Simulation summary

Q: What does RPBE give for tetragonal hafnium dihydride (+1.6% biaxial strain in the (001) plane, other dimensions held)?
A: The average DOS within approximately ±0.2 eV of the Fermi level is 0.185 states/eV per atom, the average Fermi velocity is 4.703 10⁵ m/s, the E$_{strained}$ − E$_{unstrained}$ is 4.464 meV atom⁻¹ and the average in-plane normal stress (+ tensile, − compressive) is 4.934 GPa.

Q: What does DFT-r2SCAN give for YRh2 in Fd-3m?
A: The average DOS within approximately ±0.2 eV of the Fermi level is 0.517 states/eV per atom.

Task: estimate the DFT (LDA) result for hcp magnesium in P6$_3$/mmc, hexagonal (at 1 GPa) (remark: doubtful).
Answer: average DOS within approximately ±0.2 eV of the Fermi level 0.348 states/eV per atom

Task: estimate the DFT-PBE result for NiRuAl in P3m1, trigonal.
Answer: average DOS within approximately ±0.2 eV of the Fermi level 0.932 states/eV per atom and average Fermi velocity 2.421 10⁵ m/s

Task: estimate the PBEsol+D3(BJ) result for hcp zinc (-2.4% biaxial strain in the (0001) plane).
Answer: average DOS within approximately ±0.2 eV of the Fermi level 0.198 states/eV per atom, directionally averaged bare plasma frequency 9.554 eV, ħω_p,ab 8.615 eV, c-axis unscreened plasma energy 11.20 eV, direction-averaged resistivity scaling figure of merit (ρ$_{0λ}$) 8.642 10⁻¹⁶ Ω m² and ρλ perpendicular to the c-axis 10.15 10⁻¹⁶ Ω m²
Experiment gives unstrained Zn (P63/mmc) a plasma energy of 10 eV and a plasma energy of 10.01 eV.

Q: What does DFT-PBE give for CuWMoAl in F-43m, cubic?
A: The average DOS within approximately ±0.2 eV of the Fermi level is 0.536 states/eV per atom and the average Fermi velocity is 5.273 10⁵ m/s.

Q: What does DFT-PBEsol give for H-phase Ti$_2$AlN (+2.4% biaxial strain in the (0001) plane, other dimensions held)?
A: The average DOS within approximately ±0.2 eV of the Fermi level is 0.495 states/eV per atom, the E$_{strained}$ − E$_{unstrained}$ is 17.23 meV atom⁻¹ and the average in-plane normal stress (+ tensile, − compressive) is 8.639 GPa.

Task: estimate the DFT-PBEsol result for L12 LaTl$_3$ in Pm-3m, cubic.
Answer: average DOS within approximately ±0.2 eV of the Fermi level 0.542 states/eV per atom, average Fermi velocity 6.348 10⁵ m/s, G$_H$ 24.62 GPa, modulus of elasticity (Hill average) 64.21 GPa, elastic tensor component C$_{11}$ 80.49 GPa and elastic tensor component C$_{12}$ 41.72 GPa

Q: What does DFT (LDA) give for TiCuAl in I4mm, tetragonal?
A: The average DOS within approximately ±0.2 eV of the Fermi level is 0.744 states/eV per atom, the average Fermi velocity is 2.959 10⁵ m/s, the G$_H$ is 70.57 GPa, the modulus of elasticity (Hill average) is 182.0 GPa, the Poisson's ratio (Voigt–Reuss–Hill average) is 0.289 and the longitudinal wave velocity of the polycrystalline aggregate is 6.514 km/s.

Task: estimate the LDA (VWN)+SOC result for Heusler ScAg$_2$In.
Answer: average DOS within approximately ±0.2 eV of the Fermi level 0.394 states/eV per atom and average Fermi velocity 6.135 10⁵ m/s

Task: estimate the DFT-PBE result for γ-titanium aluminide.
Answer: average DOS within approximately ±0.2 eV of the Fermi level 0.895 states/eV per atom, average Fermi velocity 3.704 10⁵ m/s, directionally averaged bare plasma frequency 4.896 eV, ħω_p,ab 5.059 eV, c-axis unscreened plasma energy 4.551 eV and direction-averaged resistivity scaling figure of merit (ρ$_{0λ}$) 8.769 10⁻¹⁶ Ω m²

Task: estimate the DFT-PBE result for B2 PdCu (-1.2% biaxial strain in the (001) plane) (remark: doubtful).
Answer: average DOS within approximately ±0.2 eV of the Fermi level 0.683 states/eV per atom